First-principles data

- otherwise H-covered Si(001)-2×1, reaction Ga(CH3)2* + H* → GaCH3* + CH4(g) (elimination from an adsorbed fragment; the group's CH3 leaves with the other site's H) at neighbouring atoms of two dimers in one row (Ge-Ga(CH3)2 and Ge-H), 2.36 nm² cell: r2SCAN+rVV10 TS bond length of the new C-H bond 1.49 Å, TS bond length of the scissile Ga-C bond 2.17 Å, TS bond length of the scissile Ge-H bond 1.93 Å, lower bound on the imaginary frequency of the transition state 1246 cm^-1